Computed values

We ran SevenNet-0 (machine-learned potential) on Mn2NiCuBiSb in P-4m2 (2 + 2 superlattice) and found that its second-order elastic constant C44 is 20.90 GPa.
We ran EAM (force field) on FeCoPdNi in R3m and found that its second-order elastic constant C44 is 44.91 GPa and its largest normal-mode wavenumber at the simulation cell's Brillouin-zone center is 283.6 cm⁻¹.
We ran SevenNet-0 (machine-learned potential) on TiHfCO in R3m and found that its second-order elastic constant C44 is 48.95 GPa, its Poisson's ratio (Voigt–Reuss–Hill average) is 0.353, its aggregate compressional wave velocity V_P is 5.109 km/s, its S-wave velocity of the polycrystalline material is 2.432 km/s and its Θ_D (elastic) is 363.6 K.
When Al2B2N2AsP in P-6m2 (1:1 superlattice) is calculated with PET-OMat-S+D3(BJ) (machine-learned potential), the second-order elastic constant C44 is 6.37 GPa.
When HfZrN2 in P-6m2 is calculated with PET-MAD-S 1.6 (machine-learned potential), the second-order elastic constant C44 is 148.9 GPa, the Poisson's ratio (Voigt–Reuss–Hill average) is 0.193, the aggregate compressional wave velocity V_P is 6.580 km/s, the S-wave velocity of the polycrystalline material is 4.057 km/s and the Θ_D (elastic) is 585.8 K.
We ran PET-OMat-S (machine-learned potential) on SnPbSSe in R3m and found that its second-order elastic constant C44 is 13.92 GPa and its largest normal-mode wavenumber at the simulation cell's Brillouin-zone center is 179.1 cm⁻¹.
We ran PET-OMat-S (machine-learned potential) on NbTaTiC3 in P3m1 and found that its second-order elastic constant C44 is 196.4 GPa and its largest normal-mode wavenumber at the simulation cell's Brillouin-zone center is 632.8 cm⁻¹.
We ran SevenNet-l3i5 (machine-learned potential) on Ni2CrTiSb2 in R3m and found that its second-order elastic constant C44 is 51.82 GPa and its largest normal-mode wavenumber at the simulation cell's Brillouin-zone center is 225.3 cm⁻¹.
We ran PET-OMAD-S+D3(BJ) (machine-learned potential) on Zn4TeSeS2 in P-4m2 (1:1 superlattice) and found that its second-order elastic constant C44 is 38.37 GPa, its Poisson's ratio (Voigt–Reuss–Hill average) is 0.318, its aggregate compressional wave velocity V_P is 4.584 km/s, its S-wave velocity of the polycrystalline material is 2.370 km/s and its Θ_D (elastic) is 284.8 K.
We ran PET-OMAD-S+D3(BJ) (machine-learned potential) on LiGaSe2 in P-3m1 and found that its second-order elastic constant C44 is 20.16 GPa, its largest normal-mode wavenumber at the simulation cell's Brillouin-zone center is 337.0 cm⁻¹, its Poisson's ratio (Voigt–Reuss–Hill average) is 0.303, its aggregate compressional wave velocity V_P is 4.026 km/s, its S-wave velocity of the polycrystalline material is 2.140 km/s and its Θ_D (elastic) is 271.6 K.
We ran MACE-MPA-0 (machine-learned potential) on SnTiBiLiO6 in R3 (1:1 superlattice) and found that its second-order elastic constant C44 is 47.32 GPa, its largest normal-mode wavenumber at the simulation cell's Brillouin-zone center is 680.5 cm⁻¹, its Poisson's ratio (Voigt–Reuss–Hill average) is 0.296, its aggregate compressional wave velocity V_P is 5.278 km/s, its S-wave velocity of the polycrystalline material is 2.839 km/s and its Θ_D (elastic) is 408.0 K.
We ran MACE-MPA-0 (machine-learned potential) on BaSrMg4Bi4 in P-3m1 (1 + 1 superlattice) and found that its second-order elastic constant C44 is 24.00 GPa, its Poisson's ratio (Voigt–Reuss–Hill average) is 0.252, its aggregate compressional wave velocity V_P is 3.274 km/s, its S-wave velocity of the polycrystalline material is 1.886 km/s and its Θ_D (elastic) is 193.1 K.
When GaAlSc2N4 in P3m1 (1:1 superlattice) is calculated with DFT (PBEsol), the second-order elastic constant C44 is 61.25 GPa.
When Nb2KRbO6 in P4mm (1:1 superlattice) is calculated with MACE-MPA-0 (machine-learned potential), the second-order elastic constant C44 is 27.68 GPa.
When Cu2Ni2RhCo in P3m1 (1:1 superlattice) is calculated with PET-OMat-S (machine-learned potential), the second-order elastic constant C44 is 66.77 GPa, the Poisson's ratio (Voigt–Reuss–Hill average) is 0.309, the aggregate compressional wave velocity V_P is 5.497 km/s, the S-wave velocity of the polycrystalline material is 2.891 km/s and the Θ_D (elastic) is 422.1 K.
When SnTiSe2S2 in P3m1 (2:2 superlattice) is calculated with SevenNet-l3i5+D3(BJ) (machine-learned potential), the second-order elastic constant C44 is 8.17 GPa, the largest normal-mode wavenumber at the simulation cell's Brillouin-zone center is 324.8 cm⁻¹ and the Poisson's ratio (Voigt–Reuss–Hill average) is 0.303.